{"formula": "an In dangling bond (backed by two As and one O) with added OH near the interface of Al2O3 on In-terminated InAs(001)", "case": "0.5 Å into the InAs from interface 2, the lower cation-terminated (001) face of InAs against Al2O3", "xc": "HSE", "remark": "one site in one model; shallow levels aren't counted; a lower structure may be missing; the passivant also bonds to other atoms", "q (E_VBM ≤ EF ≤ E_CBM, InAs) [e]": 0.00}
{"formula": "As on In's site near the interface of HfO2 on In-terminated InAs(001)", "case": "0.1 Å into the amorphous HfO2 from interface 2, the lower cation-terminated (001) face of InAs against HfO2, at a site bonded to 2 As + 3 O", "xc": "HSE", "remark": "one site in one model; shallow levels aren't counted; includes a wider rearrangement of the stack", "q (E_VBM ≤ EF ≤ E_CBM, InAs) [e]": 0.00}